First-principles data

| formula | symmetry | system | observed | theory | remark | total magnetic moment per atom [μB per atom] |
|---|---|---|---|---|---|---|
| WReS<sub>3</sub>Se | P3m1, no. 156 | - | - | GGA-PBE | - | 0.1 |
| Li<sub>4</sub>ReO<sub>4</sub> | I4/m, no. 87 | - | - | GGA-PBEsol | - | 0.0 |
| CuFeHf<sub>2</sub>O<sub>6</sub> | R3, no. 146 | - | - | r2SCAN+rVV10 | - | 0.5 |
| Nb<sub>2</sub>WCrN<sub>4</sub> | Amm2, no. 38 | -1% (001) biaxial strain | - | GGA-PBE | - | 0.2 |
| LuFe<sub>2</sub>SiC | Cmcm, no. 63 | - | - | GGA-PBE | - | 0.0 |
| V<sub>3</sub>Mn<sub>3</sub>Sn<sub>2</sub> | Pm, no. 6 | at a pressure of 2.5 GPa | - | AM05 | - | 0.4 |
| iron | I4/mmm, no. 139 | - | Fe (bct, I4/mmm): saturation moment per atom = 2.2 μB (40 K, 0.8 nm film on MgO(001), Au capped, polarised neutron reflection) | DFT-LDA | doubtful | 0.0 |
| ScMn<sub>2</sub>Sb<sub>2</sub> | P-3m1, no. 164 | +2.4% (0001) biaxial strain | - | r²SCAN | - | 0.0 |
| Fe<sub>3</sub>Co<sub>2</sub>Ni<sub>3</sub> | P-4m2, no. 115 | - | - | GGA-PBEsol | - | 1.6 |
| Fe<sub>2</sub>SeS | P-6m2, no. 187 | in the unit cell of Ti<sub>2</sub>SeS | - | GGA-PBEsol | - | 1.4 |
| Rb<sub>2</sub>KCrF<sub>6</sub> | Fm-3m, no. 225 | - | - | DFT-LDA | - | 0.3 |
| Sr<sub>3</sub>CoO<sub>4</sub>F | I4/mcm, no. 140 | - | - | r²SCAN | - | 0.0 |
| CoAgAl<sub>2</sub> | P4/mmm, no. 123 | - | - | GGA-PBE | - | 0.1 |
| Fe<sub>2</sub>AsI | - | ultrathin sheet | - | rVV10 | - | 1.3 |
| Ba2FeTeO6 | I4/mmm | - | - | BLYP+U | - | 0.4 |
| LiNiTaO<sub>4</sub> | C2, no. 5 | - | - | PBE+U | - | 0.1 |
| BaMnSbBi | I4/mmm, no. 139 | - | - | PBE+U | - | 0.0 |
| HFeSe<sub>2</sub> | Pnnm, no. 58 | -1% (001) biaxial strain | - | GGA-PBE | - | 0.2 |
| CuAu-I-type PdMn | - | - | - | GGA-PBEsol | not the ground state | 2.2 |
| RbZrFeAs2 | I-4m2 | spins alternating (001) planes | - | DFT-LDA | - | 0.0 |
| Fe<sub>2</sub>CoGa | P4/mmm, no. 123 | - | Fe2CoGa (L2_1, Fm-3m): saturation moment per atom = 1.27 μB | revTPSS | - | 1.6 |
| KTlCr<sub>2</sub>F<sub>6</sub> | Fm-3m, no. 225 | +3% (001) biaxial strain | - | AM05 | - | 0.8 |
| mu-Nb<sub>6</sub>Co<sub>7</sub> | - | - | - | GGA-PBEsol | - | 0.1 |
| KMnSb | P4/nmm | - | - | GGA-PBE | - | 0.0 |
| BaSrRu<sub>2</sub>O<sub>6</sub> | Imm2, no. 44 | -2% (001) biaxial strain | - | HSE | - | 0.4 |
| TaWCo<sub>4</sub> | F-43m, no. 216 | AFM stacking of FM (001) layers | - | DFT-LDA | - | 0.0 |
| CoAgCu2 | C2/m | - | - | DFT-LDA | - | 0.4 |
| L12 NiPt3 | Pm-3m | - | - | AM05 | doubtful | 0.3 |
| KCoZrF<sub>7</sub> | Cmcm, no. 63 | - | - | r²SCAN | - | 0.3 |
| Ni<sub>2</sub>AuAg | Pmm2, no. 25 | - | - | r²SCAN | - | 0.2 |
| LiSrMn<sub>2</sub>F<sub>11</sub> | I4/mcm, no. 140 | - | - | PBE+U | - | 0.4 |
| L12 TiCo<sub>3</sub> | Pm-3m, no. 221 | -1% (110) biaxial strain | - | GGA-PBE | doubtful | 0.6 |